* Cs₂F₅Fe (space group P4/mmm, no. 123): HSE06+BSE binding energy Eb of the lowest-energy direct exciton 2.132 eV, excitation energy of the lowest-lying bright excitonic state 3.651 eV, n_BSE(589 nm) 1.506
* Bi₂O₂Te (space group I4/mmm, no. 139), under biaxial strain of +0.8% in the (001) plane: MACE-MPA-0 (machine-learned potential) volume per atom 20.7 A^3/atom
* C₂SiTi (space group P6₃mc, no. 186): DFT-PBEsol harmonic average of the effective mass of holes over crystal directions 0.736 m₀, isotropic shear modulus μ (Hill approximation) 76.32 GPa, polycrystalline Young's modulus (Hill) 201.5 GPa, second-order elastic constant C11 343.1 GPa, second-order elastic constant C12 123.9 GPa
* K2Li4BiSb (space group Pmm2): DFT-r2SCAN lowest zone-center optical phonon frequency (negative if imaginary) 65.08 cm^-1
* ordered AlTe₀.₅S₀.₅ (space group C2/m, no. 12): TASK harmonic average of the effective mass of holes over crystal directions 0.647 m₀
* O₆PbSnSr₂ (space group P2₁/c, no. 14), under an applied pressure of 8 GPa: DFT-r2SCAN (remark: without LO-TO splitting) highest-frequency Γ mode without LO–TO splitting 731 cm^-1
* Sc2InGaS6 (space group Pm): HSE06+D3 volume per atom 24.0 A^3/atom
* CoPt₈ (space group I4/mmm, no. 139), under an applied pressure of 10 GPa: MEAM (force field) lowest zone-center optical phonon frequency (negative if imaginary) 110.8 cm^-1
* TiHf4AlC2 (space group P-6m2): DFT-r2SCAN volume per atom 16.7 A^3/atom
* Au₂HPS₄ (space group P1, no. 1), under biaxial strain of +2% in the (001) plane: DFT (LDA) calculated minimum vertical band gap 2.417 eV
* Al₂AsGa₂P₂Sb (space group Cmm2, no. 35): GFN1-xTB (tight binding) longitudinal wave velocity of the polycrystalline aggregate 5.140 km s⁻¹, aggregate shear-wave velocity VS 2.719 km s⁻¹, ΘD (elastic) 317.3 K
* NiSn (space group P6₃/mmc, no. 194), +0.75% [0001] uniaxial strain: DFT-HSE06 (remark: without LO-TO splitting) highest-frequency Γ mode without LO–TO splitting 257 cm^-1